Compound	Symmetry	Theory	Result
yttrium rhodium antimonide (Y<sub>5</sub>Rh<sub>2</sub>Sb)	No. 140	r2SCAN	number of electrons in occupied 5p states per Sb atom 3.9; DOS-weighted average of E − E<sub>F</sub> over occupied Sb 5p states -3.15 eV
VMnRuGa intermetallic	No. 216	r2SCAN	number of electrons in occupied 4s states per Ga atom 1.2; DOS-weighted average of E − E<sub>F</sub> over occupied Ga 4s states -7.99 eV; number of electrons in occupied 4p states per Ga atom 2.6; DOS-weighted average of E − E<sub>F</sub> over occupied Ga 4p states -3.94 eV
barium strontium magnesium selenide (BaSr<sub>2</sub>MgSe<sub>4</sub>)	No. 63	r²SCAN+rVV10	number of electrons in occupied 5p states per Ba atom 6.0; VBM-referenced center of mass of the occupied Ba 5p partial DOS -12.61 eV; number of electrons in occupied 4p states per Se atom 5.5; VBM-referenced center of mass of the occupied Se 4p partial DOS -1.37 eV
TiRuIrIn intermetallic	No. 216	r2SCAN	number of electrons in occupied 5s states per In atom 1.1; DOS-weighted average of E − E<sub>F</sub> over occupied In 5s states -7.47 eV; number of electrons in occupied 5p states per In atom 2.3; DOS-weighted average of E − E<sub>F</sub> over occupied In 5p states -4.32 eV
lanthanum ruthenium aluminum carbide (LaRu<sub>2</sub>AlC)	No. 63	r2SCAN	number of electrons in occupied 5d states per La atom 2.1; DOS-weighted average of E − E<sub>F</sub> over occupied La 5d states -2.72 eV; number of electrons in occupied 4f states per La atom 0.2; DOS-weighted average of E − E<sub>F</sub> over occupied La 4f states -2.04 eV; number of electrons in occupied 4d states per Ru atom 7.3; DOS-weighted average of E − E<sub>F</sub> over occupied Ru 4d states -2.56 eV
C<sub>16</sub>H<sub>28</sub>N<sub>10</sub>O<sub>10</sub>Zn	No. 2	r²SCAN+rVV10	number of electrons in occupied 3d states per Zn atom 10; VBM-referenced center of mass of the occupied Zn 3d partial DOS -3.92 eV; number of electrons in occupied 2p states per C atom 2.6; VBM-referenced center of mass of the occupied C 2p partial DOS -5.40 eV; number of electrons in occupied 2p states per O atom 4.9; VBM-referenced center of mass of the occupied O 2p partial DOS -3.83 eV
yttrium palladium platinum germanide (Y<sub>2</sub>Pd<sub>3</sub>PtGe<sub>4</sub>)	No. 115	r2SCAN	number of electrons in occupied 4d states per Y atom 2.0; DOS-weighted average of E − E<sub>F</sub> over occupied Y 4d states -2.54 eV; number of electrons in occupied 4d states per Pd atom 9.2; DOS-weighted average of E − E<sub>F</sub> over occupied Pd 4d states -3.95 eV; number of electrons in occupied 5d states per Pt atom 9.0; DOS-weighted average of E − E<sub>F</sub> over occupied Pt 5d states -3.87 eV
Cs2LiGaP2	Ibam	r²SCAN+rVV10	number of electrons in occupied 5p states per Cs atom 5.9; VBM-referenced center of mass of the occupied Cs 5p partial DOS -9.51 eV; number of electrons in occupied 4s states per Ga atom 1.0; VBM-referenced center of mass of the occupied Ga 4s partial DOS -6.57 eV; number of electrons in occupied 4p states per Ga atom 1.9; number of electrons in occupied 3p states per P atom 4.4
cesium gallium fluoride (Cs<sub>2</sub>GaF<sub>5</sub>)	No. 123	r2SCAN	number of electrons in occupied 5p states per Cs atom 5.9; VBM-referenced center of mass of the occupied Cs 5p partial DOS -4.38 eV; number of electrons in occupied 4s states per Ga atom 0.4; VBM-referenced center of mass of the occupied Ga 4s partial DOS -4.60 eV; number of electrons in occupied 4p states per Ga atom 0.6; VBM-referenced center of mass of the occupied Ga 4p partial DOS -2.96 eV
Ca2ZnRhO6	P21/c	r2SCAN	number of electrons in occupied 3d states per Zn atom 9.9; VBM-referenced center of mass of the occupied Zn 3d partial DOS -4.62 eV; number of electrons in occupied 4d states per Rh atom 6.5; VBM-referenced center of mass of the occupied Rh 4d partial DOS -4.72 eV; number of electrons in occupied 2p states per O atom 5.1; VBM-referenced center of mass of the occupied O 2p partial DOS -2.29 eV
C14H18N3OP	Cmc21	r²SCAN+rVV10	number of electrons in occupied 2p states per C atom 2.9; VBM-referenced center of mass of the occupied C 2p partial DOS -4.99 eV; number of electrons in occupied 1s states per H atom 0.7; VBM-referenced center of mass of the occupied H 1s partial DOS -5.93 eV; number of electrons in occupied 3p states per P atom 1.3; VBM-referenced center of mass of the occupied P 3p partial DOS -6.78 eV
Ag1 B2 Hf1 O6	No. 15	r2SCAN	number of electrons in occupied 4d states per Ag atom 9.5; VBM-referenced center of mass of the occupied Ag 4d partial DOS -2.68 eV; number of electrons in occupied 5d states per Hf atom 1.7; VBM-referenced center of mass of the occupied Hf 5d partial DOS -4.53 eV; number of electrons in occupied 2p states per B atom 1.0; VBM-referenced center of mass of the occupied B 2p partial DOS -5.13 eV
rubidium yttrium fluoride (Rb<sub>3</sub>YF<sub>6</sub>)	No. 139	r2SCAN	number of electrons in occupied 4p states per Rb atom 6.0; VBM-referenced center of mass of the occupied Rb 4p partial DOS -7.74 eV; number of electrons in occupied 4d states per Y atom 1.0; VBM-referenced center of mass of the occupied Y 4d partial DOS -1.51 eV; number of electrons in occupied 2p states per F atom 5.7; VBM-referenced center of mass of the occupied F 2p partial DOS -0.94 eV
La2TiIr4Si3	P-4m2	r2SCAN	number of electrons in occupied 5d states per La atom 2.2; DOS-weighted average of E − E<sub>F</sub> over occupied La 5d states -2.91 eV; number of electrons in occupied 4f states per La atom 0.2; DOS-weighted average of E − E<sub>F</sub> over occupied La 4f states -2.26 eV; number of electrons in occupied 3d states per Ti atom 2.8; DOS-weighted average of E − E<sub>F</sub> over occupied Ti 3d states -2.42 eV
Li4Ba3Si2N6	C2/m	r2SCAN	number of electrons in occupied 5p states per Ba atom 5.9; VBM-referenced center of mass of the occupied Ba 5p partial DOS -12.42 eV; number of electrons in occupied 3p states per Si atom 1.2; VBM-referenced center of mass of the occupied Si 3p partial DOS -3.68 eV; number of electrons in occupied 2p states per N atom 4.7; VBM-referenced center of mass of the occupied N 2p partial DOS -1.98 eV
Sr2Pt2In	Immm	r2SCAN	number of electrons in occupied 5d states per Pt atom 9.3; DOS-weighted average of E − E<sub>F</sub> over occupied Pt 5d states -3.02 eV; number of electrons in occupied 5s states per In atom 1.5; DOS-weighted average of E − E<sub>F</sub> over occupied In 5s states -5.79 eV; number of electrons in occupied 5p states per In atom 2.5; DOS-weighted average of E − E<sub>F</sub> over occupied In 5p states -2.58 eV
As3 C3 Mo2 V4	No. 15	r2SCAN	number of electrons in occupied 4s states per As atom 1.6; DOS-weighted average of E − E<sub>F</sub> over occupied As 4s states -12.10 eV; number of electrons in occupied 4p states per As atom 3.6; DOS-weighted average of E − E<sub>F</sub> over occupied As 4p states -4.38 eV
lanthanum cobalt nitride (LaCoN<sub>3</sub>)	No. 2	r2SCAN	number of electrons in occupied 2p states per N atom 3.4; VBM-referenced center of mass of the occupied N 2p partial DOS -5.54 eV
NiCu<sub>3</sub> intermetallic	No. 166	r2SCAN	number of electrons in occupied 3d states per Ni atom 9.0; DOS-weighted average of E − E<sub>F</sub> over occupied Ni 3d states -1.43 eV; number of electrons in occupied 3d states per Cu atom 9.8; DOS-weighted average of E − E<sub>F</sub> over occupied Cu 3d states -3.00 eV
B2 RhZn	-	r2SCAN	number of electrons in occupied 4d states per Rh atom 8.7; DOS-weighted average of E − E<sub>F</sub> over occupied Rh 4d states -1.90 eV; number of electrons in occupied 3d states per Zn atom 10; DOS-weighted average of E − E<sub>F</sub> over occupied Zn 3d states -6.68 eV
tarapacaite (dipotassium chromate)	-	r2SCAN	number of electrons in occupied 3p states per K atom 6.0; VBM-referenced center of mass of the occupied K 3p partial DOS -11.03 eV; number of electrons in occupied 3d states per Cr atom 3.9; VBM-referenced center of mass of the occupied Cr 3d partial DOS -3.29 eV; number of electrons in occupied 2p states per O atom 4.8; VBM-referenced center of mass of the occupied O 2p partial DOS -1.67 eV
lutetium iron carbide (Lu<sub>2</sub>FeC<sub>4</sub>)	No. 72	r2SCAN	number of electrons in occupied 2p states per C atom 3.2; DOS-weighted average of E − E<sub>F</sub> over occupied C 2p states -5.05 eV
C1 Cl13 Cs4 Sc6	No. 141	r²SCAN+rVV10	number of electrons in occupied 3p states per Cl atom 5.6; DOS-weighted average of E − E<sub>F</sub> over occupied Cl 3p states -6.04 eV
Sc<sub>2</sub>HfRh intermetallic	No. 123	r2SCAN	number of electrons in occupied 3d states per Sc atom 1.8; DOS-weighted average of E − E<sub>F</sub> over occupied Sc 3d states -1.87 eV; number of electrons in occupied 5d states per Hf atom 3.2; DOS-weighted average of E − E<sub>F</sub> over occupied Hf 5d states -1.02 eV; number of electrons in occupied 4d states per Rh atom 8.4; DOS-weighted average of E − E<sub>F</sub> over occupied Rh 4d states -2.89 eV
lanthanum rhodium gold silicide (LaRhAuSi<sub>2</sub>)	No. 119	r2SCAN	number of electrons in occupied 5d states per Au atom 9.5; DOS-weighted average of E − E<sub>F</sub> over occupied Au 5d states -5.78 eV; number of electrons in occupied 3p states per Si atom 2.9; DOS-weighted average of E − E<sub>F</sub> over occupied Si 3p states -3.70 eV
Zr<sub>3</sub>Zn<sub>11</sub> intermetallic	No. 71	r2SCAN	number of electrons in occupied 4d states per Zr atom 3.7; DOS-weighted average of E − E<sub>F</sub> over occupied Zr 4d states -1.82 eV; number of electrons in occupied 3d states per Zn atom 9.9; DOS-weighted average of E − E<sub>F</sub> over occupied Zn 3d states -7.50 eV
Na<sub>2</sub>Ru(NO)(NO<sub>2</sub>)<sub>4</sub>(OH)·2H<sub>2</sub>O	No. 12	r2SCAN	number of electrons in occupied 4d states per Ru atom 6.3; VBM-referenced center of mass of the occupied Ru 4d partial DOS -2.54 eV; number of electrons in occupied 2p states per N atom 2.6; VBM-referenced center of mass of the occupied N 2p partial DOS -7.25 eV; number of electrons in occupied 1s states per H atom 0.3; VBM-referenced center of mass of the occupied H 1s partial DOS -6.84 eV
Sb1 Se4 Si1 Tl1	No. 11	r²SCAN+rVV10	number of electrons in occupied 6s states per Tl atom 1.9; VBM-referenced center of mass of the occupied Tl 6s partial DOS -4.38 eV; number of electrons in occupied 6p states per Tl atom 0.9; number of electrons in occupied 5s states per Sb atom 1.9; VBM-referenced center of mass of the occupied Sb 5s partial DOS -8.07 eV; number of electrons in occupied 5p states per Sb atom 2.4
barium gallium oxide (Ba<sub>4</sub>GaO)	No. 31	r2SCAN	number of electrons in occupied 2p states per O atom 5.3; DOS-weighted average of E − E<sub>F</sub> over occupied O 2p states -3.70 eV
LaY<sub>3</sub>Mg<sub>4</sub> intermetallic	No. 123	r2SCAN	number of electrons in occupied 5d states per La atom 3.0; DOS-weighted average of E − E<sub>F</sub> over occupied La 5d states -1.13 eV; number of electrons in occupied 4f states per La atom 0.1; DOS-weighted average of E − E<sub>F</sub> over occupied La 4f states -0.60 eV; number of electrons in occupied 4d states per Y atom 2.4; DOS-weighted average of E − E<sub>F</sub> over occupied Y 4d states -1.05 eV
CrMnRuSb	F-43m	r2SCAN	number of electrons in occupied 5s states per Sb atom 1.5; DOS-weighted average of E − E<sub>F</sub> over occupied Sb 5s states -11.57 eV; number of electrons in occupied 5p states per Sb atom 3.5; DOS-weighted average of E − E<sub>F</sub> over occupied Sb 5p states -5.43 eV
Fe4OF6	P-1	r²SCAN+U	number of electrons in occupied 3d states per Fe atom 6.1; VBM-referenced center of mass of the occupied Fe 3d partial DOS -3.35 eV; number of electrons in occupied 2p states per O atom 5.3; VBM-referenced center of mass of the occupied O 2p partial DOS -3.98 eV; number of electrons in occupied 2p states per F atom 5.7; VBM-referenced center of mass of the occupied F 2p partial DOS -5.42 eV